Computed values

When juangodoyite Na₂Cu(CO₃)₂ is calculated with a test of r²SCAN+rVV10's magnetic order (no splitting calculated) (remark: not an altermagnet), the mean AM spin splitting at the HSE06 level is 0.000 eV. When quadruple perovskite YCu₃Cr₄O₁₂ is calculated with a test of r²SCAN+U's magnetic order (no splitting calculated) (remark: not an altermagnet), the mean AM spin splitting at the HSE06 level is 0.000 eV. We ran a test of r²SCAN+rVV10's magnetic order (no splitting calculated) on CuC₃N₄H₅S (space group P2₁/c) (remark: not an altermagnet) and found that its mean AM spin splitting at the HSE06 level is 0.000 eV. When strontium nickel tungstate (space group I4/m) is calculated with a test of r²SCAN's magnetic order (no splitting calculated) (remark: not an altermagnet), the mean AM spin splitting at the HSE06 level is 0.000 eV. We ran a test of r²SCAN+U's magnetic order (no splitting calculated) on V2WO8 (space group Cm) (remark: not an altermagnet) and found that its mean AM spin splitting at the HSE06 level is 0.000 eV. When Ni2Mo3O8 (space group P63mc) is calculated with a test of r²SCAN+U's magnetic order (no splitting calculated) (remark: not an altermagnet), the mean AM spin splitting at the HSE06 level is 0.000 eV. When bismuth chromium oxide (Bi₁₄CrO₂₄) (space group P1) is calculated with a test of r²SCAN's magnetic order (no splitting calculated) (remark: not an altermagnet), the mean AM spin splitting at the HSE06 level is 0.000 eV. We ran a test of r²SCAN's magnetic order (no splitting calculated) on gadolinium uranium selenide (GdUSe₄) (space group Imm2) (remark: not an altermagnet) and found that its mean AM spin splitting at the HSE06 level is 0.000 eV. When scandium titanium oxide (ScTiO₃) (space group R3̄) is calculated with a test of r²SCAN+U's magnetic order (no splitting calculated) (remark: not an altermagnet), the mean AM spin splitting at the HSE06 level is 0.000 eV. We ran DFT-HSE06 on FeAsO₃ (space group Pnma) and found that its mean AM spin splitting at the HSE06 level is 0.0294 eV. When copper chromium oxide (Cu₆CrO₈) (space group Fm3̄m) is calculated with a test of r²SCAN+U's magnetic order (no splitting calculated) (remark: not an altermagnet), the mean AM spin splitting at the HSE06 level is 0.000 eV. When yttrium molybdenum oxide (YMo₁₆O₄₄) (space group P1) is calculated with a test of r²SCAN+U's magnetic order (no splitting calculated) (remark: not an altermagnet), the mean AM spin splitting at the HSE06 level is 0.000 eV. We ran DFT-HSE06 on orthorhombic yttrium orthoferrite (space group Pnma) and found that its mean AM spin splitting at the HSE06 level is 0.017 eV. We ran a test of r²SCAN+U's magnetic order (no splitting calculated) on gadolinium copper oxide (GdCuO₂) (space group R3̄m) (remark: not an altermagnet) and found that its mean AM spin splitting at the HSE06 level is 0.000 eV. When manganese vanadium oxide (Mn₂V₃O₈) (space group C2/m) is calculated with a test of r²SCAN's magnetic order (no splitting calculated) (remark: not an altermagnet), the mean AM spin splitting at the HSE06 level is 0.000 eV. When chromium oxide (Cr₈O₂₁) (space group P1̄) is calculated with a test of r²SCAN+U's magnetic order (no splitting calculated) (remark: not an altermagnet), the mean AM spin splitting at the HSE06 level is 0.000 eV.